Calculations on BaRh2P2 (barium rhodium phosphide) (space group I4/mmm, tetragonal) with r2SCAN meta-GGA yield an electrons part of heat capacity of 2.0 J/(mol K).